barium magnesium tetrafluoride [Cmcm] / rev-vdW-DF2 (remark: doubtful: it includes the strain energy of another functional's geometry) / enthalpy of formation: -3.88 eV atom⁻¹
zirconium niobium gallium carbide (ZrNbGaC) [P3m1] / HSE06 / enthalpy of formation: -0.79 eV atom⁻¹
V$_6$NO [R$\bar{3}$] / r2SCAN+rVV10 (remark: doubtful: it includes the strain energy of another functional's geometry) / enthalpy of formation: -0.94 eV atom⁻¹
Li2InGaSe2Te2 [P1] / AM05 (remark: doubtful: it includes the strain energy of another functional's geometry) / enthalpy of formation: -0.70 eV atom⁻¹